Computed values

Calculations on intermetallic CoNiSn₄ (P4/mmm, no. 123) with HISS yield an average DOS within approximately ±0.2 eV of the Fermi level of 0.227 states/eV per atom. Calculations on tetragonal Fe₂B with WC (remark: doubtful: it includes the strain energy of another functional's geometry) yield a formation enthalpy of -0.3 eV per atom. Experimentally, it has a formation enthalpy of -17 kcal/mol, or -0.246 eV/atom (298 K). With DFT-r2SCAN, we obtain for intermetallic RbSrBi (P4/nmm, no. 129) a formation enthalpy of -0.9 eV per atom. With SCAN+rVV10, we obtain for As5 P1 Sn6 (Cm, no. 8) a mean atomic volume of 27 Å3/atom. With DFT-PBEsol, we obtain for cesium palladium bromide (CsPdBr₃) (C2/m, no. 12) (+4.5% biaxial strain in the (100) plane, other dimensions held) a computed direct gap E_g,dir of 1.296 eV. Calculations on Ga2 In2 N3 Sb1 (R3m, no. 160) with DFT-r2SCAN yield a D_calc of 6.411 g/cm³, an avg. NN distance r_NN of 2.135 Å, an a-axis length of 3.587 Å, a unit cell dimension c of 37.15 Å and an average of the 4 shortest interatomic distances from the N site of 2.147 Å. Calculations on YBiO4 (I41/amd) with DFT-r2SCAN yield a mean atomic volume of 16 Å3/atom. With TASK, we obtain for Be1 Cd1 P4 Si2 (I4̄, no. 82) an average electron effective mass of 0.35 mₑ.